Calculated properties

- AgCuIn2S4 [P2_1]: ensemble Monte Carlo (on r2SCAN's valleys corrected by HSE06) average electron transit velocity for the first 50 nm traveled in a 100 kV/cm field 3.24 10⁷ cm/s, electron drift velocity vd at E = 100 kV/cm 0.95 10⁷ cm/s
- HgCd3S4 [P-43m]: ensemble Monte Carlo (on r2SCAN's valleys corrected by HSE06) average electron transit velocity for the first 50 nm traveled in a 100 kV/cm field 2.73 10⁷ cm/s, electron drift velocity vd at E = 100 kV/cm 1.43 10⁷ cm/s